Simulation summary

β-WB [Cmcm], +2.4% biaxial strain in the (001) plane, other dimensions held by r²SCAN → electronic DOS in a window of about ±0.2 eV centered on the Fermi energy 0.417 states/eV per atom, average Fermi velocity 6.418 10⁵ m/s, strain energy E_s 29.29 meV atom⁻¹, average of the two in-plane principal stresses (tension taken as positive) 17.59 GPa
MgHg4SeTe4 [Imm2] by PBEsol → mean atomic volume 33.2 A^3/atom